Computed values

## LaAgZn2Al in Imm2
r2SCAN meta-GGA results
spectral extent of optical hyperbolicity: 0.00 eV
average interband ε₂ between 800 and 2500 nm: 35

## Ag2Zn4Al3 in P3m1
r2SCAN meta-GGA results
spectral extent of optical hyperbolicity: 0.00 eV
average interband ε₂ between 800 and 2500 nm: 111